Ti2ZnO (Cmcm) by r2SCAN -> elongation of the equilibrium shape 1.02, flatness of the equilibrium shape 1.06, share of the equilibrium shape on its main form of face 35.8 %, mean surface energy of the equilibrium shape 1.60 J/m², formation energy of a 5 nm particle -1.307 eV per atom, sphericity of the equilibrium shape 0.93